Computed values

Formula, Method, Remark, Result
a-(ZnO)0.56(MgO)0.297(Al2O3)0.103(Ga2O3)0.04, r2SCAN+rVV10, a learned potential made the glass; this method failed its lab check; its conductivities tend to be low, Allen-Feldman thermal conductivity (600 K) 1.04 W/(m K)
a-Ge19Te44S37 (at.%), r2SCAN+rVV10, a learned potential made the glass; the alloy has partly unmixed; this method failed its lab check; its conductivities tend to be low, Allen-Feldman thermal conductivity (100 K) 0.122 W/(m K); Allen-Feldman thermal conductivity (150 K) 0.131 W/(m K); Allen-Feldman thermal conductivity (200 K) 0.135 W/(m K); Allen-Feldman thermal conductivity (250 K) 0.137 W/(m K); Allen-Feldman thermal conductivity (400 K) 0.140 W/(m K); Allen-Feldman thermal conductivity (500 K) 0.141 W/(m K)
"a-SnO2–Ga2O3–In2O3 (69.3 mol% SnO2, 16.3 mol% Ga2O3, 14.4 mol% In2O3)", r2SCAN+rVV10, a learned potential made the glass; this method failed its lab check; its conductivities tend to be low, Allen-Feldman thermal conductivity (100 K) 0.451 W/(m K); Allen-Feldman thermal conductivity (150 K) 0.602 W/(m K); Allen-Feldman thermal conductivity (200 K) 0.705 W/(m K); Allen-Feldman thermal conductivity (250 K) 0.777 W/(m K); Allen-Feldman thermal conductivity (400 K) 0.890 W/(m K); Allen-Feldman thermal conductivity (500 K) 0.924 W/(m K)
a-(SnO2)0.658(In2O3)0.208(Al2O3)0.134, r2SCAN+rVV10, a learned potential made the glass; this method failed its lab check; its conductivities tend to be low, Allen-Feldman thermal conductivity (600 K) 0.910 W/(m K)
a-(ZnO)0.415(SnO2)0.327(In2O3)0.132(Ga2O3)0.126, r2SCAN+rVV10, a learned potential made the glass; this method failed its lab check; its conductivities tend to be low, Allen-Feldman thermal conductivity (100 K) 0.448 W/(m K); Allen-Feldman thermal conductivity (150 K) 0.592 W/(m K); Allen-Feldman thermal conductivity (200 K) 0.691 W/(m K); Allen-Feldman thermal conductivity (250 K) 0.758 W/(m K); Allen-Feldman thermal conductivity (400 K) 0.863 W/(m K); Allen-Feldman thermal conductivity (500 K) 0.894 W/(m K)
a-(SiO2)0.824(K2O)0.176, r2SCAN+rVV10, a learned potential made the glass; the cells have voids; this method failed its lab check; its conductivities tend to be low, Allen-Feldman thermal conductivity (600 K) 0.748 W/(m K)
a-(In2O3)0.407(Al2O3)0.22(SnO2)0.374, r2SCAN+rVV10, a learned potential made the glass; this method failed its lab check; its conductivities tend to be low, Allen-Feldman thermal conductivity (600 K) 0.900 W/(m K)
a-HfO0.82N0.79, r2SCAN+rVV10, a learned potential made the glass; this method failed its lab check; its conductivities tend to be low, Allen-Feldman thermal conductivity (600 K) 0.986 W/(m K)
amorphous Sr40Al30Si30 oxide, r2SCAN+rVV10, a learned potential made the glass; this method failed its lab check; its conductivities tend to be low, Allen-Feldman thermal conductivity (100 K) 0.378 W/(m K); Allen-Feldman thermal conductivity (150 K) 0.493 W/(m K); Allen-Feldman thermal conductivity (200 K) 0.569 W/(m K); Allen-Feldman thermal conductivity (250 K) 0.623 W/(m K); Allen-Feldman thermal conductivity (400 K) 0.714 W/(m K); Allen-Feldman thermal conductivity (500 K) 0.744 W/(m K)
"a-SiO2–TiO2 (80 mol% SiO2, 20 mol% TiO2)", r2SCAN+rVV10, a learned potential made the glass; the cells have voids; this method failed its lab check; its conductivities tend to be low, Allen-Feldman thermal conductivity (100 K) 0.474 W/(m K); Allen-Feldman thermal conductivity (150 K) 0.647 W/(m K); Allen-Feldman thermal conductivity (200 K) 0.765 W/(m K); Allen-Feldman thermal conductivity (250 K) 0.850 W/(m K); Allen-Feldman thermal conductivity (400 K) 1.00 W/(m K); Allen-Feldman thermal conductivity (500 K) 1.06 W/(m K)
a-Ge15Te10Se75 (at.%), r2SCAN+rVV10, a learned potential made the glass; this method failed its lab check; its conductivities tend to be low, Allen-Feldman thermal conductivity (100 K) 0.119 W/(m K); Allen-Feldman thermal conductivity (150 K) 0.124 W/(m K); Allen-Feldman thermal conductivity (200 K) 0.126 W/(m K); Allen-Feldman thermal conductivity (250 K) 0.128 W/(m K); Allen-Feldman thermal conductivity (400 K) 0.129 W/(m K); Allen-Feldman thermal conductivity (500 K) 0.129 W/(m K)
amorphous Hf59Si41 oxide, r2SCAN+rVV10, a learned potential made the glass; this method failed its lab check; its conductivities tend to be low, Allen-Feldman thermal conductivity (600 K) 0.752 W/(m K)